Task: estimate the HISS result for an N vacancy with added H and F near the interface of Si3N4 on the polar faces of GaN (1.4 Å into the GaN from interface 1, the Ga face, (0001), of GaN against Si3N4) (remark: one site in one model; a lower state of another sort isn't counted; not checked against measurements).
Answer: binding energy (positive if bound) relative to a free H atom and a free F atom (Fermi level at the CBM of GaN) 5.70 eV

Task: estimate the HSE06 result for an O vacancy with added H and F near the a-SiO2/a-InGaZnO4 interface (5.6 Å into the amorphous SiO2 from interface 1) (remark: one site in one model; a lower state of another sort isn't counted; not checked against measurements).
Answer: binding energy (positive if bound) relative to a free H atom and a free F atom (charge +2 before and after) 7.92 eV, binding energy (positive if bound) relative to a free H atom and a free F atom (Fermi level at the VBM of amorphous InGaZnO4) 7.92 eV, binding energy (positive if bound) relative to a free H atom and a free F atom (Fermi level at mid-gap of amorphous InGaZnO4) 7.92 eV and binding energy (positive if bound) relative to a free H atom and a free F atom (Fermi level at the CBM of amorphous InGaZnO4) 7.92 eV